Calculated properties

r2SCAN+rVV10 on rescaled r2SCAN geometries gives a C interstitial in Pt in No. 225 (minimum-energy position, CN = 4 (C–Pt), via dissociation of CH4 into dissolved C and free H2) (remark: the same calculation in r2SCAN missed its lab check on heats of solution; run without spin, though r2SCAN would give the crystal moments) an E_sol (no ZPE) of 2.92 eV and a ZPE-corrected solution energy (ZPE from r2SCAN) of 2.38 eV.
r2SCAN on r2SCAN+rVV10 geometries gives one HF molecule in Si32P4O74 supercell representing PSG with Si/P = 8 (guest in the most stable position of one cell, its centre 2.35 Å from the nearest atom of the empty glass, nearest guest–host pair H–O at 1.47 Å) (remark: not checked against measurements; the glass is a bond-switching model) a solution energy E_sol (gas-phase reference, negative = bound) of -0.65 eV.